With PBEsol, we obtain for rock salt AlN with Ga on 4.17% of the cation sites and La on 4.17% of the cation sites (stress-free, one quasi-random Al44Ga2La2N48 cell) (remark: not checked against measurements) a lattice constant a of 4.132 Å.